When PtPb2 in Fm-3m is calculated with MACE-MPA-0 (machine-learned potential), the B0 is 58 GPa.

We ran GGA-PBEsol on SnTi4AgC2 in P-6m2 and found that its B0 is 144 GPa.